{"compound": "Pr3GeO5(PO4)", "space_group": "P21/c", "method": "DFT-r2SCAN", "mean Pr Bader volume [Å^3]": 17.0, "mean Ge Bader volume [Å^3]": 8.0, "mean P Bader volume [Å^3]": 2.7, "mean O Bader volume [Å^3]": 14.8}
{"compound": "YIr2In5", "space_group": "Immm", "method": "DFT-r2SCAN", "intraband plasma frequency [eV]": 4.13, "root-mean-square Fermi velocity [×10⁵ m/s]": 6.28, "ρλ [×10⁻¹⁶ Ω m²]": 19.2, "minimum plasma frequency [eV]": 3.76, "highest plasma frequency ωp in any direction [eV]": 4.71, "ρλ product along the best axis [×10⁻¹⁶ Ω m²]": 14.7}
{"compound": "BiGaRh2S6", "space_group": "P21/m", "method": "DFT-r2SCAN", "bulk-to-shear modulus ratio": 1.79, "longitudinal speed of sound [km/s]": 4.31, "vt [km/s]": 2.44, "mean acoustic wave velocity [km/s]": 2.71, "ΘD [K]": 297, "minimum lattice thermal conductivity [W m⁻¹ K⁻¹]": 0.69}
{"compound": "NiAuAl", "space_group": "I4mm", "method": "DFT-r2SCAN", "mean net atomic charge of Ni from Bader analysis [e]": -0.88, "mean net atomic charge of Au from Bader analysis [e]": -1.07, "mean net atomic charge of Al from Bader analysis [e]": 1.95}
{"compound": "Rh2HfGa", "space_group": "I4/mmm", "method": "DFT-r2SCAN", "ħω_p (intraband, unscreened) [eV]": 4.97, "minimum unscreened ħω_p over polarizations [eV]": 1.96, "lowest plasmon energy ħω_pl [eV]": 15.59, "total solar absorptance of an opaque surface [%]": 46, "T_vis of a 10 nm film [%]": 23, "width of the hyperbolic frequency range [eV]": 0.80}
{"compound": "RbCuFe2Cl8", "space_group": "C2/m", "method": "r2SCAN+U+rVV10", "mean net atomic charge of Rb from Bader analysis [e]": 0.89, "mean net atomic charge of Cu from Bader analysis [e]": 0.84, "mean net atomic charge of Fe from Bader analysis [e]": 1.58, "mean net atomic charge of Cl from Bader analysis [e]": -0.61}
{"compound": "Sr3CeTh2P6", "space_group": "C2/m", "method": "r2SCAN+rVV10", "average electron effective mass [m_0]": 27.00}
{"compound": "Zr3Au4Zn4", "space_group": "Immm", "method": "DFT-r2SCAN", "V/N [Å3/atom]": 17}
{"compound": "Y2AlGe2", "space_group": "P4/mbm", "method": "DFT-r2SCAN", "mean interband ε″ (800–2500 nm)": 24}
{"compound": "Ca2MnCr2O8·2H2O", "space_group": "P-1", "method": "r2SCAN+U", "formation energy from the elements [eV per atom]": -2.0}
{"compound": "CuPdSbS3", "space_group": "P212121", "method": "DFT-r2SCAN", "average electron effective mass [m_0]": 0.84}
{"compound": "RhPd2PtGe2", "space_group": "Pmc21", "method": "DFT-r2SCAN", "V/N [Å3/atom]": 15}
{"compound": "Ti4CuAlC2", "space_group": "P-6m2", "method": "DFT-r2SCAN", "V/N [Å3/atom]": 13}
{"compound": "Rb2GeS3", "space_group": "C2/m", "method": "r2SCAN+rVV10 shifted to the HSE06 gap", "refractive index nb at 589 nm": 1.93, "principal refractive index at 589 nm (10° from a)": 2.04, "refractive index at 589 nm approximately along c*": 2.05}
{"compound": "LuRh3B", "space_group": "Pm-3m", "method": "DFT-r2SCAN", "shear modulus [GPa]": 100, "Young's modulus E [GPa]": 259, "lateral contraction ratio ν": 0.29, "theoretical density [g/cm^3]": 11.6, "bulk modulus of elasticity [GPa]": 204, "universal anisotropy index A^U": 0.35}
{"compound": "La2NiZn7", "space_group": "P-4m2", "method": "DFT-r2SCAN", "N(EF) [per eV per atom]": 0.67}